Simulation summary

Formula & Space group & Case & Functional & Result \\
\hline
MgCu5 & R32 & (10-10) surface, 6.5 Å film & MACE-MPA-0 (machine-learned potential) & surface energy 1.25 J/m2 \\
Bi3AsS3 & P2_1/m & germanium replacing arsenic (Ge_As), substituted fraction x = 1/4 & GGA-PBEsol & substitution energy 1.09 eV \\